## bare Co(0001), reaction Pt(MeCp)Me3 → Pt(MeCp)Me2* + Me* (dissociative adsorption), 0.84 nm² cell
r2SCAN+rVV10 results
Pt-C distance at the transition state (a bond that the reaction breaks): 2.65 Å
lower bound on the transition state's imaginary frequency: 21 cm-1